Computed values

Within TM, AlGa$_{2}$P$_{2}$Sb in I$\bar{4}$m2, tetragonal (at p = 1.5 GPa) (remark: doubtful: the cell isn't fully relaxed) is found to have a volume of 22.1 Å³/atom.